{"formula": "(C₄H₄N₂)(I₂)", "sg": "P-1", "xc": "r²SCAN+D4", "Raman shift of the strongest line above 50 cm⁻¹ [cm⁻¹]": 206, "Raman efficiency of the most intense line above 50 cm⁻¹ [10⁻⁹ per cm and steradian]": 760.2, "total Raman scattering efficiency above 50 cm⁻¹ (excluding LO modes) [10⁻⁹ per cm and steradian]": 2226.5, "area fraction of the most intense Raman band among all bands above 50 cm⁻¹ (excluding longitudinal modes) [%]": 34, "highest Γ-point phonon frequency without LO–TO splitting [cm⁻¹]": 3097}
{"formula": "trilithium tantalate", "sg": "Pmn2₁", "xc": "DFT-r2SCAN", "Raman shift of the strongest line above 50 cm⁻¹ [cm⁻¹]": 835, "Raman efficiency of the most intense line above 50 cm⁻¹ [10⁻⁹ per cm and steradian]": 58.4, "total Raman scattering efficiency above 50 cm⁻¹ (excluding LO modes) [10⁻⁹ per cm and steradian]": 168.9, "fraction of the total integrated Raman intensity in the strongest peak [%]": 35, "highest Γ-point phonon frequency without LO–TO splitting [cm⁻¹]": 843}
{"formula": "(SF₃)(SOF₂)(SO₃F)", "sg": "P1", "xc": "r²SCAN+D4", "Raman shift of the strongest line above 50 cm⁻¹ [cm⁻¹]": 870, "Raman efficiency of the most intense line above 50 cm⁻¹ [10⁻⁹ per cm and steradian]": 42.8, "total Raman scattering efficiency above 50 cm⁻¹ (excluding LO modes) [10⁻⁹ per cm and steradian]": 454.9, "area fraction of the most intense Raman band among all bands above 50 cm⁻¹ (excluding longitudinal modes) [%]": 9, "highest Γ-point phonon frequency without LO–TO splitting [cm⁻¹]": 1368}
{"formula": "Li₂Ti₂WOF₁₄", "sg": "I4₁/a", "xc": "r²SCAN+rVV10", "remark": "with a line 91% as strong at 629 cm⁻¹", "Raman shift of the strongest line above 50 cm⁻¹ [cm⁻¹]": 995}
{"formula": "PBrCl₂", "sg": "Pnma", "xc": "r²SCAN+D4", "Raman shift of the strongest line above 50 cm⁻¹ [cm⁻¹]": 471, "Raman efficiency of the most intense line above 50 cm⁻¹ [10⁻⁹ per cm and steradian]": 248.5, "total Raman scattering efficiency above 50 cm⁻¹ (excluding LO modes) [10⁻⁹ per cm and steradian]": 1235.6, "area fraction of the most intense Raman band among all bands above 50 cm⁻¹ (excluding longitudinal modes) [%]": 20, "highest Γ-point phonon frequency without LO–TO splitting [cm⁻¹]": 490}
{"formula": "dibismuth tetroxide", "sg": "C2/c", "xc": "r²SCAN+D4", "Raman shift of the strongest line above 50 cm⁻¹ [cm⁻¹]": 596, "Raman efficiency of the most intense line above 50 cm⁻¹ [10⁻⁹ per cm and steradian]": 15664.4, "total Raman scattering efficiency above 50 cm⁻¹ (excluding LO modes) [10⁻⁹ per cm and steradian]": 31887.5, "area fraction of the most intense Raman band among all bands above 50 cm⁻¹ (excluding longitudinal modes) [%]": 49, "highest Γ-point phonon frequency without LO–TO splitting [cm⁻¹]": 596}
{"formula": "(C₄H₈O₂)(Br₂)", "sg": "C2/m", "xc": "r²SCAN+D4", "Raman shift of the strongest line above 50 cm⁻¹ [cm⁻¹]": 262, "Raman efficiency of the most intense line above 50 cm⁻¹ [10⁻⁹ per cm and steradian]": 5435.6, "total Raman scattering efficiency above 50 cm⁻¹ (excluding LO modes) [10⁻⁹ per cm and steradian]": 8669.7, "fraction of the total integrated Raman intensity in the strongest peak [%]": 63, "highest Γ-point phonon frequency without LO–TO splitting [cm⁻¹]": 3107}